DFT results

Zr4CuC2N (R-3m)
functional: GGA-PBEsol
DOS near E_F (about ±0.4 eV): 0.507 states/eV per atom

ordered Rb1.5K0.5ZnGe (Pm), neutral H in an interstitial position, 32-atom cell, from the pure elements
functional: r²SCAN
E_form: 0.47 eV

Sc3AgAl3Ge2(10-10) slab (P-62m), 11.7 Å film
functional: GGA-PBEsol
DOS near E_F (about ±0.2 eV): 0.524 states/eV per atom

Zr5Te4 (I4/m), Sb on the Zr site (12-fold site), 1 in 15
functional: GGA-PBEsol
DOS near E_F (about ±0.4 eV): 0.566 states/eV per atom

Ca2Ni3P4 (P-4m2), neutral antisite Ni on the P sublattice (5-fold site), 36-atom cell
functional: r2SCAN+rVV10
DOS near E_F (about ±0.4 eV): 0.521 states/eV per atom

ordered Sn0.5Ge0.5O2(110) slab (I4_1md), 9.2 Å film
functional: r²SCAN
conduction band minimum below the vacuum level: 5.98 eV

ordered Mg0.25Hg0.25Zn0.5Se0.25S0.75 (Cm)
functional: HSE
Debye characteristic temperature from elastic data: 260.8 K

Mg14NiSn (Amm2), neutral Mg vacancy (site 1 of 7), 32-atom cell, from the pure elements
functional: BLYP
remark: doubtful: it includes the strain energy of another functional's geometry
E_form: 0.43 eV

Au3Cu5Sn8 (P3m1), neutral Au vacancy (site 1 of 3), 48-atom cell, from the pure elements
functional: BEEF-vdW
remark: doubtful: it includes the strain energy of another functional's geometry
E_form: 0.41 eV

CaAg2Se2 (P-3m1), Zn on the Ag site, 1 in 12
functional: HSE
computed largest spacing between adjacent energy levels near the Fermi level: 1.284 eV
computed occupied-unoccupied gap: 0.000 eV

wurtzite InSb (P63mc)
functional: GGA-PBEsol
bulk modulus: 43 GPa
observed: InSb (F-43m): bulk modulus = 46.7 GPa

Ga6P2AsSb3 (P3m1), Si substituting for Sb (site 2 of 3), 1 in 9
functional: r²SCAN
computed occupied-unoccupied gap: 0.000 eV

La4SbSe2S (Imma), neutral La vacancy (next to 2 S, 1 Sb and 3 Se), 32-atom cell
functional: optPBE-vdW
DOS near E_F (about ±0.4 eV): 0.520 states/eV per atom

hcp Al (P63/mmc), (10-11) surface, 6.5 Å film
functional: r²SCAN
γ_surf: 0.93 J/m²
observed: Al (Fm-3m): mean surface energy = 1.14 J/m² (at 23-32% of melting temperature, possibly oxidized surface, void annealing)

CsHgBrI2 (P21/m), (010) surface, 10.1 Å film
functional: HISS
conduction band minimum below the vacuum level: 3.32 eV

Zr3Au2In(101) slab (P4/mmm), 12.0 Å film
functional: r2SCAN+SOC
work function: 3.90 eV